Simulation summary

## melt-quenched amorphous Al–Si–Sr–Hf–O–N (15.5 at.% Al, 11.4 at.% Si, 8.2 at.% Sr, 5.7 at.% Hf, 46.2 at.% O and 13 at.% N)
r²SCAN+rVV10 results
remark: a learned potential made the glass
dens.: 4.20 g cm⁻³

## melt-quenched amorphous Si–Y–B–O–N (28.7 at.% Si, 7.4 at.% Y, 4.9 at.% B, 25.4 at.% O and 33.6 at.% N)
r²SCAN+rVV10 results
remark: a learned potential made the glass
mass density ρ_m: 3.279 g cm⁻³
elastic modulus (E): 149.070 GPa
mean cation coordination number: 4.293
average bond length: 1.859 Å
formation energy per atom: -1.948 eV/atom

## melt-quenched amorphous SiTe (atomic ratio Si:Te = 12:88)
r²SCAN+rVV10 results
remark: a learned potential made the glass
dens.: 5.26 g cm⁻³

## amorphous Fe67B25Hf8
r²SCAN results
remark: a learned potential made the glass
dens.: 8.29 g cm⁻³

## melt-quenched amorphous Al–Si–O–N (26.4 at.% Al, 16.2 at.% Si, 28.7 at.% O and 28.7 at.% N)
r²SCAN+rVV10 results
remark: a learned potential made the glass
dens.: 3.07 g cm⁻³

## melt-quenched amorphous Si–Sc–O–N (34.3 at.% Si, 1.8 at.% Sc, 49.2 at.% O and 14.7 at.% N)
a learned potential results
ρ_mass: 2.532 g cm⁻³
number density of atoms: 74.844 atoms/nm³
mean cation coordination number: 4.059

## amorphous In20Ga8S66Se6
r²SCAN+rVV10 results
remark: a learned potential made the glass
mass density ρ_m: 3.551 g cm⁻³
elastic modulus (E): 28.225 GPa
mean coordination number (MCN): 3.127
average bond length: 2.431 Å
formation energy per atom: -0.396 eV/atom

## melt-quenched amorphous Zr22.3Ti7Hf4O66.7
r²SCAN+rVV10 results
remark: a learned potential made the glass
dens.: 5.66 g cm⁻³

## amorphous In89Hf11 oxide
r²SCAN+rVV10 results
remark: a learned potential made the glass
dens.: 7.09 g cm⁻³

## melt-quenched amorphous Zr13.6La11.4Al9.2Si2.6O63.2
r²SCAN+rVV10 results
remark: a learned potential made the glass
dens.: 5.13 g cm⁻³

## melt-quenched amorphous GeSiTe (atomic ratio Ge:Si:Te = 18:12:70)
r²SCAN+rVV10 results
remark: a learned potential made the glass
dens.: 5.02 g cm⁻³

## melt-quenched amorphous Ta21.2Ge1.5Te7.2O70.2
r²SCAN+rVV10 results
remark: a learned potential made the glass
dens.: 6.86 g cm⁻³

## melt-quenched amorphous Sn16.7Zn15.9Ga7.2O60.2
r²SCAN+rVV10 results
remark: a learned potential made the glass
mass density ρ_m: 6.079 g cm⁻³
elastic modulus (E): 113.590 GPa
mean cation coordination number: 5.021
average bond length: 2.012 Å
formation energy per atom: -1.745 eV/atom

## a-CoNiTa (atomic ratio Co:Ni:Ta = 61:29:10)
r²SCAN results
remark: a learned potential made the glass; some cells are partly ordered
dens.: 10.2 g cm⁻³

## melt-quenched amorphous In28.1Hf9.9O62
r²SCAN+rVV10 results
remark: a learned potential made the glass
mass density ρ_m: 7.633 g cm⁻³
elastic modulus (E): 116.946 GPa
mean cation coordination number: 5.778
average bond length: 2.142 Å
formation energy per atom: -2.336 eV/atom

## melt-quenched amorphous Si15.5Al14Y7.4O63.1
a learned potential results
ρ_mass: 3.074 g cm⁻³
number density of atoms: 74.660 atoms/nm³
mean cation coordination number: 4.605

## amorphous Ge54Nb46 oxide
r²SCAN+rVV10 results
remark: a learned potential made the glass
mass density ρ_m: 3.720 g cm⁻³
elastic modulus (E): 49.264 GPa
mean cation coordination number: 4.590
average bond length: 1.843 Å
formation energy per atom: -2.253 eV/atom

## melt-quenched amorphous GeSbS (atomic ratio Ge:Sb:S = 18:47:35)
r²SCAN+rVV10 results
remark: a learned potential made the glass
mass density ρ_m: 4.771 g cm⁻³
elastic modulus (E): 28.826 GPa
mean coordination number (MCN): 2.883
average bond length: 2.599 Å
formation energy per atom: -0.063 eV/atom

## melt-quenched amorphous Ti14.8La12.6Al9.6O63
r²SCAN+rVV10 results
remark: a learned potential made the glass
dens.: 4.73 g cm⁻³

## melt-quenched amorphous GeAsTeSe (atomic ratio Ge:As:Te:Se = 17:8:30:45)
r²SCAN+rVV10 results
remark: a learned potential made the glass
mass density ρ_m: 4.692 g cm⁻³
elastic modulus (E): 15.918 GPa
mean coordination number (MCN): 2.473
average bond length: 2.502 Å
formation energy per atom: -0.062 eV/atom

## melt-quenched amorphous Ta–Bi–Zn–Al–O (19.1 at.% Ta, 8.2 at.% Bi, 3 at.% Zn, 2.6 at.% Al and 67.1 at.% O)
r²SCAN+rVV10 results
remark: a learned potential made the glass
dens.: 7.74 g cm⁻³

## melt-quenched amorphous Al18.6Hf17.9O63.6
r²SCAN+rVV10 results
remark: a learned potential made the glass
mass density ρ_m: 6.792 g cm⁻³
elastic modulus (E): 157.935 GPa
mean cation coordination number: 5.519
average bond length: 1.979 Å
formation energy per atom: -3.484 eV/atom

## a-WTiTaP (atomic ratio W:Ti:Ta:P = 54:18:6:22)
r²SCAN results
remark: a learned potential made the glass
mass density ρ_m: 13.339 g cm⁻³
mean coordination number (MCN): 12.007
average bond length: 2.817 Å
formation energy per atom: -0.135 eV/atom

## amorphous Ge18S82
r²SCAN+rVV10 results
remark: a learned potential made the glass
mass density ρ_m: 2.361 g cm⁻³
elastic modulus (E): 10.921 GPa
mean coordination number (MCN): 2.360
average bond length: 2.171 Å
formation energy per atom: -0.111 eV/atom

## melt-quenched amorphous GeSiTeSe (atomic ratio Ge:Si:Te:Se = 25:13:52:10)
r²SCAN+rVV10 results
remark: a learned potential made the glass
mass density ρ_m: 4.838 g cm⁻³
elastic modulus (E): 19.896 GPa
mean coordination number (MCN): 2.730
average bond length: 2.580 Å
formation energy per atom: -0.013 eV/atom

## amorphous Cu70Mo30
r²SCAN results
remark: a learned potential made the glass
mass density ρ_m: 9.292 g cm⁻³
mean coordination number (MCN): 12.347
average bond length: 2.647 Å
formation energy per atom: 0.234 eV/atom

## melt-quenched amorphous Bi19.8Ba18Pb7.2O55
r²SCAN+rVV10 results
remark: a learned potential made the glass
mass density ρ_m: 6.936 g cm⁻³
elastic modulus (E): 33.608 GPa
mean cation coordination number: 4.765
average bond length: 2.461 Å
formation energy per atom: -1.880 eV/atom

## amorphous Si69Sr31 oxynitride with 35% N
a learned potential results
ρ_mass: 3.313 g cm⁻³
number density of atoms: 70.962 atoms/nm³
mean cation coordination number: 4.907

## melt-quenched amorphous Si23.4Al6.5Zr4.5O65.6
r²SCAN+rVV10 results
remark: a learned potential made the glass
mass density ρ_m: 2.690 g cm⁻³
elastic modulus (E): 70.110 GPa
mean cation coordination number: 4.191
average bond length: 1.718 Å
formation energy per atom: -3.053 eV/atom

## melt-quenched amorphous Al30.6Ta6.7O62.7
r²SCAN+rVV10 results
remark: a learned potential made the glass
mass density ρ_m: 4.552 g cm⁻³
elastic modulus (E): 147.941 GPa
mean cation coordination number: 4.832
average bond length: 1.848 Å
formation energy per atom: -3.166 eV/atom

## amorphous Ti75Ta25 oxide
r²SCAN+rVV10 results
remark: a learned potential made the glass
dens.: 5.08 g cm⁻³

## melt-quenched amorphous Si–B–Zr–O–N (23.8 at.% Si, 7.5 at.% B, 4.3 at.% Zr, 58.7 at.% O and 5.8 at.% N)
r²SCAN+rVV10 results
remark: a learned potential made the glass
mass density ρ_m: 2.502 g cm⁻³
elastic modulus (E): 66.274 GPa
mean cation coordination number: 3.920
average bond length: 1.659 Å
formation energy per atom: -2.741 eV/atom